Simulation summary

With RPBE//r2SCAN+rVV10, we obtain for the reaction O-Zr(NMe2)3* + H2O → O-Zr(NMe2)2(OH)* + HNMe2 (co-reactant's ligand exchange; following O-H* + Zr(NMe2)4 → O-Zr(NMe2)3* + HNMe2; the grafted Zr is bonded to two O of the surface) on hydroxylated m-ZrO2(-111), OH_br density = 4.5 nm⁻² (br = bridging) (1.33 nm² cell) (remark: not checked against measurements) an adsorption energy before reaction (negative if bound) of -0.54 eV, a reaction energy (from the separated reactants to the separated products) of -0.92 eV, a reaction energy (from the separated reactants to the separated products, at the best site found) of -1.41 eV, a reaction energy (from the separated reactants to the adsorbed products, before desorption) of -0.27 eV and a desorption energy of the gaseous product of -0.64 eV. With GGA-PBEsol, we obtain for complex of one Al atom on an Pd site and one Pd vacancy in PdAl [P2_13] (remark: the same calculation in r2SCAN missed its lab check on diffusion in compounds) an effective formation energy (stoichiometric crystal at 300 °C) of 3.15 eV. Calculations on an isolated F⁰–W⁰ atom pair (lowest electronic state found, positive if the W end is positive) with scalar-relativistic r2SCAN yield a dipole moment (0.5 Å apart) of -2.41 D, a dipole moment (0.6 Å apart) of -5.36 D, a dipole moment (0.7 Å apart) of -4.49 D, a dipole moment (0.8 Å apart) of -3.94 D, a dipole moment (0.9 Å apart) of -4.35 D and a dipole moment (1 Å apart) of -3.53 D. With ωB97X-D3(BJ), we obtain for the reactant complex of the gas-phase reaction HfCpCl3 + Si(OH)2(OSiH3)2 → Hf(OSi(OH)(OSiH3)2)Cl3 + CpH (singlet; second reactant: a molecular model of a geminal silanol; surface modeled: silica) a H-C distance (bond that the reaction forms) of 3.47 Å and a H-C Mayer bond order (bond that the reaction forms) of 0.00.